With r2SCAN, we obtain for Heusler Pd2SnYb a real part of the dielectric function at 633 nm of -10 and an Im(ε) at 633 nm of 15.
With r2SCAN, we obtain for BaHf(PO4)2 [P-3m1] a computed V(∂Eg^dir/∂V) of 0.57 eV and a bulk modulus −V(∂P/∂V) of 65.6 GPa.